At the r2SCAN level, Al3AuCa3Si2 (P-62m, No. 189) shows an elastic constant (C11) of 140 GPa, an elastic constant (C12) of 33.7 GPa, an elastic constant (C13) of 39.3 GPa, an elastic constant (C33) of 159 GPa and an elastic constant (C44) of 71.8 GPa.